* methylated amorphous SiO2 (a model of SiOCH), with 2.8 Si-CH3 and 1.4 OH per nm², reaction C8H18O3P* + H2 → OctPO3H2 + H* at a full inhibitor layer of octylphosphonic acid (bound by OctPO3H2 + OH* → PC8H18O3* + H2O; 0.7 per nm²), 1.45 nm² cell, gas at 10 Pa: transition-state theory on HSE06-D3(BJ)//r2SCAN+rVV10 (remark: r2SCAN+rVV10 missed its lab check on layers' densities and losses; crowded by its periodic images; one patch of a glass that a learned potential made; the slab may have a lower form) Arrhenius activation energy for reaction from the adsorbed state (250 °C) 1.49 eV, log10(k/s⁻¹) from the adsorbed state at 250 °C -3.7, log10 of the back-reaction rate constant in s⁻¹ at 250 °C 8.4, base-10 logarithm of the reactive sticking coefficient, 250 °C -15.9
* bare amorphous HfO2 substrate, reaction [C2H6N]* + MoCl5 → Cl* + [C2H6N]MoCl4* at a full inhibitor layer of (dimethylamino)trimethylsilane (bound by SiMe3(NMe2) → SiC3H9* + C2H6N*; 0.8 per nm²), 1.19 nm² cell, gas at 10 Pa: transition-state theory on rev-vdW-DF2//r2SCAN+rVV10 (remark: not checked against measurements; from a constrained structure, not a true saddle; one patch of a glass that a learned potential made; the true top may be higher; with estimated vibrations) Arrhenius activation energy for reaction from the adsorbed state (400 °C) 1.79 eV, log10(k/s⁻¹) from the adsorbed state at 400 °C -0.2, log10 of the back-reaction rate constant in s⁻¹ at 400 °C -1.7, base-10 logarithm of the reactive sticking coefficient, 400 °C 0.0
* NH2/NH-terminated amorphous Si3N4 (4.3 NH2/nm², 4.3 NH/nm²), reaction N-H* + Ru(EtCp)(NC4H4) → N-Ru(EtCp)* + pyrrole (Ru(EtCp)(NC4H4) = (ethylcyclopentadienyl)(pyrrolyl)ruthenium) at a full inhibitor layer of acetic acid (bound by AcOH + NH2* → C2H3O2* + NH3; 4.3 per nm²), 1.16 nm² cell, gas at 10 Pa: transition-state theory on optB88-vdW//r2SCAN+rVV10 (remark: not checked against measurements; its edge-sharing tetrahedra may be unusually reactive; one patch of a glass that a learned potential made; the slab has a lower form; with estimated vibrations) Arrhenius activation energy for reaction from the adsorbed state (250 °C) 2.11 eV, log10(k/s⁻¹) from the adsorbed state at 250 °C -8.1, log10 of the back-reaction rate constant in s⁻¹ at 250 °C 7.0, E_a,des of the gaseous product at 250 °C (Arrhenius) 1.07 eV, log10 of the first-order rate constant for desorption of the gaseous product in s⁻¹ at 250 °C 8.4, base-10 logarithm of the reactive sticking coefficient, 250 °C -17.0
* clean (0001) surface of ruthenium, reaction HfCp(NMe2)3 → C11H22HfN3* + H* (by C-H scission; HfCp(NMe2)3 = (cyclopentadienyl)tris(dimethylamido)hafnium) at a full inhibitor layer of butylamine (bound by BuNH2 → C4H10N* + ½ H2; 2.5 per nm²), 1.57 nm² cell, gas at 10 Pa: transition-state theory on optB88-vdW//r2SCAN+rVV10 (remark: not checked against measurements; the inhibitors move aside, over an unknown barrier; with estimated vibrations) Arrhenius activation energy for reaction from the adsorbed state (250 °C) 1.22 eV, log10(k/s⁻¹) from the adsorbed state at 250 °C -3.4, log10 of the back-reaction rate constant in s⁻¹ at 250 °C 2.0, base-10 logarithm of the reactive sticking coefficient, 250 °C -13.1
* amorphous Al2O3 with 7.2 OH per nm², reaction [C2H3O2]* + Ru(tmm)(CO)3 → [C2H3O2]Ru(tmm)(CO)2* + CO (Ru(tmm)(CO)3 = tricarbonyl(trimethylenemethane)ruthenium) at a full inhibitor layer of acetic acid (bound by AcOH + OH* → C2H3O2* + H2O; 5.4 per nm²), 1.11 nm² cell, gas at 10 Pa: transition-state theory on ωB97M-V//r2SCAN+rVV10 (remark: not checked against measurements; an unconfirmed saddle; one patch of a glass that a learned potential made; the reference layer relaxed to a lower form; the slab has a lower form; with estimated vibrations) Arrhenius activation energy for reaction from the adsorbed state (250 °C) 1.52 eV, log10(k/s⁻¹) from the adsorbed state at 250 °C -2.7, log10 of the back-reaction rate constant in s⁻¹ at 250 °C 5.6, base-10 logarithm of the reactive sticking coefficient, 250 °C -15.6
* clean (100)-oriented TiN surface, reaction Mo(NtBu)2(NMe2)2 → Mo(NtBu)2(NMe2)* + NMe2* (Mo(NtBu)2(NMe2)2 = bis(tert-butylimido)bis(dimethylamido)molybdenum) at a full inhibitor layer of ethanol (bound by EtOH → C2H5O* + ½ H2; 6.7 per nm²), less one molecule per cell,, 1.78 nm² cell, gas at 10 Pa: transition-state theory on rev-vdW-DF2//r2SCAN+rVV10 (remark: not checked against measurements; with estimated vibrations) Arrhenius activation energy for reaction from the adsorbed state (250 °C) 2.06 eV, log10(k/s⁻¹) from the adsorbed state at 250 °C -11.3, log10 of the forward turnover frequency in s⁻¹ at 250 °C, neglecting the reverse reaction -22.6
* clean (110) surface of tungsten, reaction Ru(PhEt)(Et-chd) → C16H21Ru* + H* (by C-H scission; Ru(PhEt)(Et-chd) = (1-ethyl-1,4-cyclohexadiene)(ethylbenzene)ruthenium), 1.13 nm² cell, gas at 10 Pa: transition-state theory on rev-vdW-DF2//r2SCAN+rVV10 (remark: this method missed its lab check on sticking probabilities; crowded by its periodic images; the adsorbed molecule has a nearly broken bond) Arrhenius activation energy for reaction from the adsorbed state (250 °C) 0.28 eV, log10(k/s⁻¹) from the adsorbed state at 250 °C 11.2